DFT results

Within r2SCAN+D4, zirconium dichloride (ZrCl2) (No. 194) is found to have an electron effective mass of 0.86 m_0.